Crystal & Symmetry & System & Theory & Remark & Density of electronic states g(E) within roughly 0.4 eV on either side of the Fermi level [states/eV per atom] \\
\hline
Na5LiSe6 & P-62m & at 4.5 GPa & SCAN & doubtful: the k-mesh, or the interpolation on it, may be too coarse & 0.235 \\